Calculated properties

| Compound | Space group | Case | Functional | Remark | Result |
|---|---|---|---|---|---|
| low quartz (silica) | - | point defect Zn_{Si}, net spin 0 μB at charge 0 and 1 μB at charge -1 | DFT (r2SCAN) | the spin is unsure; a lower electronic state was found; one vibration describes it poorly; from an extrapolated curve; such barriers missed their lab check, and real ones can be far lower | classical capture barrier from the configuration-coordinate curves (electron capture at charge 0) 0.02 eV |
| beta-Si3N4 | P63/m | Au on Si's site, net spin 0 μB at charge -1 and 1 μB at charge -2, in a metastable form at charge -2 | hybrid DFT (HSE06) | the spin is unsure; from an extrapolated curve; such barriers missed their lab check, and real ones can be far lower | classical capture barrier from the configuration-coordinate curves (hole capture at charge -2) 1.46 eV |
| monoclinic hafnium oxide | P2_1/c, no. 14 | (Al_{Hf}–H_{i}) defect complex, net spin 1 μB at charge -1 and 0 μB at charge -2, in a metastable form at charge -2 | DD-r²SCAN | one charge is never the lowest (negative U); a lower electronic state was found; depends on the cell's size; such barriers missed their lab check, and real ones can be far lower | classical capture barrier from the configuration-coordinate curves (electron capture at charge -1) 0.08 eV; Marcus capture barrier (electron capture at charge -1) 0.09 eV |
| InGaZnO4 (IGZO) | P2/m, no. 10 | (H_{i}–O_{i}) defect complex, with its cations ordered, net spin 1 μB at charge 0 and 0 μB at charge -1 | HISS | one charge is never the lowest (negative U); the carrier changes its orbital on the way; one vibration describes it poorly; such barriers missed their lab check, and real ones can be far lower | classical capture barrier from the configuration-coordinate curves (electron capture at charge 0) 0.03 eV; Marcus capture barrier (electron capture at charge 0) 0.05 eV; Marcus capture barrier (hole capture at charge -1) 0.01 eV |
| 4H-SiC | P63mc | interstitial Rh, net spin 1 μB at charge 0 and 0 μB at charge -1 | DD-r²SCAN | the carrier changes its orbital on the way; from an extrapolated curve; such barriers missed their lab check, and real ones can be far lower | classical capture barrier from the configuration-coordinate curves (hole capture at charge -1) 0.98 eV |
| wurtzite gallium nitride | P6_3mc, no. 186 | point defect V_{Ga}, net spin 1 μB at charge -2 and 0 μB at charge -3 | hybrid DFT (HSE06) | from an extrapolated curve; such barriers missed their lab check, and real ones can be far lower | classical capture barrier from the configuration-coordinate curves (hole capture at charge -3) 1.75 eV |
| α-Al2O3 | R-3c | Rh on Al's site, net spin 2 μB at charge -2 and 1 μB at charge -3 | HISS | one charge is never the lowest (negative U); a lower electronic state was found; one vibration describes it poorly; such barriers missed their lab check, and real ones can be far lower | classical capture barrier from the configuration-coordinate curves (electron capture at charge -2) 0.76 eV; Marcus capture barrier (electron capture at charge -2) 0.39 eV |
| beta-Ga2O3 | C2/m | Ni on Ga's site, on the Ga site with 6 O neighbours at a mean 2.00 Å, net spin 0 μB at charge +1 and 1 μB at charge 0 | HISS | the host also self-traps holes; such barriers missed their lab check, and real ones can be far lower | classical capture barrier from the configuration-coordinate curves (hole capture at charge 0) 0.00 eV; Marcus capture barrier (hole capture at charge 0) 0.00 eV |
| monoclinic ZrO2 | P21/c | Si on Zr's site, net spin 1 μB at charge +1 and 0 μB at charge 0, in a metastable form at charge +1 | DFT (r2SCAN) | the host also self-traps holes; from an extrapolated curve; such barriers missed their lab check, and real ones can be far lower | classical capture barrier from the configuration-coordinate curves (hole capture at charge 0) 0.25 eV; Marcus capture barrier (hole capture at charge 0) 0.27 eV |
| diamond-cubic Ge | Fd-3m | C on Ge's site next to a vacancy of Ge, net spin 2 μB at charge -2 and 1 μB at charge -3 | DD-r²SCAN | the spin is unsure; less sure for a partly filled level; depends on the cell's size; from an extrapolated curve; such barriers missed their lab check, and real ones can be far lower | classical capture barrier from the configuration-coordinate curves (electron capture at charge -2) 0.01 eV |